compound, case, functional, remark, enthalpy at 298 K relative to the separated reactants [kJ/mol]
"reactant-side complex (gas-phase ligand exchange, WCl5 + Al(C2H5)3 → W(C2H5)Cl4 + Al(C2H5)2Cl)", doublet, r2SCAN-D4//ωB97X-D3(BJ), not checked against measurements; strong spin-orbit coupling is left out, -41.7
the reactant complex of the gas-phase protolysis ScBr2F + HF → ScBrF2 + HBr, singlet, ωB97M-V//ωB97X-D3(BJ), not checked against measurements, -78.2
reactant complex of the gas-phase abstraction Rh(EtCp)(cod) + CH3 → Rh(cyclo[C(CHCH3)CHCHCHCH])(cod) + CH4, "doublet; cod: 1,5-cyclooctadiene", ωB97M-V//ωB97X-D3(BJ), not checked against measurements, -3.1
pre-reaction adduct of Nb(N(CH3)2)5 and H2O2 on the gas-phase protolysis path yielding Nb(N(CH3)2)4(OOH) + HN(CH3)2, singlet, r2SCAN-D4//ωB97X-D3(BJ), not checked against measurements, -39.2